Simulation summary

Within hybrid DFT (HSE06), La on Hf's site next to Zr on Hf's site in monoclinic HfO2 (space group P21/c) (net spin 2 μB at charge +1 and 1 μB at charge 0) is found to have a mass-weighted atomic displacement between the relaxed +1 and 0 charge states of 2.74 amu^½ Å and a maximum atomic displacement between charge states +1 and 0 of 0.35 Å.